First-principles data

compound & space group & functional & result \\
\hline
Ba4Zn4Ge19 & R3c & r2SCAN & formation energy from the elements -0.4 eV per atom \\
Al3SbBr6 & P63 & HSE06 & calculated direct gap E$_{g}$^dir 3.31 eV \\
KTi8Nb4TlPb2Sn3 & C2/m & r²SCAN+rVV10 & shear modulus 28 GPa; Young modulus 73 GPa \\
monoclinic LaWO$_{4}$I & Pc & r²SCAN+U & atomic volume 18 Å³/atom \\